DFT results

The point defect Cr_Si in 3C-silicon carbide in F-43m, #216 (charge +2) was studied in hybrid DFT (HSE06) (remark: from a small supercell, whose images affect the defect strongly), where its on-site IFC of Cr (isotropic) equals 31.0 eV/Å².
Within DFT-PBEsol, the point defect Cr_i in silicon-I (charge +1, 5 unpaired electrons) is found to have an on-site IFC of Cr (isotropic) of 6.1 eV/Å².